Calculated properties

Task: estimate the DFT (PBE) result for cubic FeF$_{3}$ in No. 221.
Answer: magnetic moment 0.00 μB per atom

Q: What does r2SCAN+rVV10 give for LuSiH4Cl3 in R-3?
A: The magnetic moment is 0.00 μB per atom.

Q: What does DFT (r2SCAN) give for cubic PuIn$_{3}$ in No. 221?
A: The magnetic moment is 0.00 μB per atom.

Task: estimate the r2SCAN+U result for cubic Na$_{2}$CoCl$_{4}$ in No. 227.
Answer: magnetic moment 0.00 μB per atom

Q: What does r2SCAN+U give for rhombohedral AlCrF$_{6}$ in No. 148?
A: The magnetic moment is 0.38 μB per atom.

Q: What does DFT (PBE) give for UMgSn in I4/mmm?
A: The magnetic moment is 0.00 μB per atom.

Task: estimate the DFT (r2SCAN) result for tetragonal Li$_{2}$HgSiO$_{4}$ in No. 121.
Answer: magnetic moment 0.00 μB per atom

Q: What does r2SCAN+rVV10 give for HgB2O3F2 in Cmc21?
A: The magnetic moment is 0.00 μB per atom.

Q: What does r2SCAN+D4 give for PaXeF9 in P1?
A: The magnetic moment is 0.00 μB per atom.

Task: estimate the r2SCAN+rVV10 result for Rb2UBr6 in C2/m.
Answer: magnetic moment 0.00 μB per atom

Q: What does DFT (PBE) give for rhombohedral Mn$_{3}$InC in No. 166?
A: The magnetic moment is 0.00 μB per atom.

Q: What does r2SCAN+U give for Cs2Ta2VO8 in P4bm?
A: The magnetic moment is 0.00 μB per atom.

Q: What does r2SCAN+rVV10 give for hexagonal LiZnP in No. 186?
A: The magnetic moment is 0.00 μB per atom.

Q: What does DFT (r2SCAN) give for Ba7Al13 in P-3m1?
A: The magnetic moment is 0.00 μB per atom.

Q: What does DFT (r2SCAN) give for monoclinic Gd$_{2}$Sc$_{2}$OsCl$_{4}$ in No. 9?
A: The magnetic moment is 0.00 μB per atom.

Task: estimate the DFT (PBE) result for orthorhombic Eu$_{2}$CoGa$_{7}$ in No. 38.
Answer: magnetic moment 0.01 μB per atom